First-principles data

Meep, on r²SCAN with the gap of HSE06 predicts that the gallium hafnium niobium oxide GaHfNbO₆ (I4̄) (gap: HSE06, wavelength: 196, period: 102, width: 30, height: 152) (remark: a lower bound) has a wire-grid polarisation extinction ratio for 196 nm light of 64.6 dB.